First-principles data

[rVV10] NiAs-type AlP (P63/mmc): density of states within about 0.2 eV of the Fermi level = 0.164 states/eV per atom, mean Fermi velocity = 6.135 10⁵ m/s
[DFT (r2SCAN)] BaAg2Ge2, film with its surfaces parallel to the (100) planes, approximately 9 Å thick, with Cu on the outermost Ag sites: density of states within about 0.2 eV of the Fermi level = 0.430 states/eV per atom
[hybrid DFT (HSE06)] SrZnIn2Sn(100) surface (I4mm), slab thickness = 9.5 Å: density of states within about 0.2 eV of the Fermi level = 0.410 states/eV per atom
[MVS] BaNiAuP (P4/nmm), (100) surface, 5.8 Å film: density of states within about 0.2 eV of the Fermi level = 0.578 states/eV per atom
[DFT (PBEsol)] Mg2HfZn3(110) surface (P4/mmm), slab thickness = 8.9 Å: density of states within about 0.2 eV of the Fermi level = 0.483 states/eV per atom
[r²SCAN+rVV10+SOC] HfRuPtSi2 (I-4m2), (100) surface, 3.9 Å film (remark: doubtful): density of states within about 0.2 eV of the Fermi level = 0.368 states/eV per atom
[hybrid DFT (HSE06)] YHfCu4 (P4/mmm): density of states within about 0.2 eV of the Fermi level = 0.326 states/eV per atom
[hybrid DFT (HSE06)] TiTa4Mo5(110) surface (P4/mmm), slab thickness = 4.5 Å (remark: doubtful): density of states within about 0.2 eV of the Fermi level = 1.008 states/eV per atom
[r²SCAN+D3(BJ)-ATM] Ti5Ir6Zn(001) surface (Immm), slab thickness = 18.5 Å: density of states within about 0.2 eV of the Fermi level = 0.722 states/eV per atom
[DFT (r2SCAN)] AuAg (Pmma), (001) surface, 10.0 Å film: density of states within about 0.2 eV of the Fermi level = 0.274 states/eV per atom
[hybrid DFT (HSE06)] TaCrGe, film with its surfaces parallel to the (10-10) planes, thickness: approx. 12 Å, indexing: ordered cell, substitution: Nb for outermost Ta: density of states within about 0.2 eV of the Fermi level = 0.295 states/eV per atom, spin polarisation near the Fermi level = -21.04 %, largest spin moment on one atom = 3.043 μB
[DFT (PBEsol)] NaNdO2 (I4_1/amd): density of states within about 0.2 eV of the Fermi level = 1.561 states/eV per atom, spin polarisation near the Fermi level = 100 %, largest spin moment on one atom = 2.842 μB
[DFT (PBEsol)] Ti4Fe5Ga(110) surface (P4/mmm), slab thickness = 8.2 Å: density of states within about 0.2 eV of the Fermi level = 0.966 states/eV per atom, spin polarisation near the Fermi level = -47.34 %, largest spin moment on one atom = 1.548 μB
[DFT (PBEsol)] TiRhGe (P63/mmc), (11-20) surface, 8.6 Å film: density of states within about 0.2 eV of the Fermi level = 0.828 states/eV per atom
[WC] La3CoBi(100) surface (I4/mcm), slab thickness = 11.2 Å: density of states within about 0.2 eV of the Fermi level = 0.836 states/eV per atom
[DFT (PBEsol)] HfCo2P2 (P-3m1): density of states within about 0.2 eV of the Fermi level = 0.763 states/eV per atom, shear modulus (Hill average) = 85.48 GPa, Young's modulus (Hill average) = 224.0 GPa, elastic constant C11 = 301.4 GPa, elastic constant C12 = 139.6 GPa, elastic constant C13 = 147.4 GPa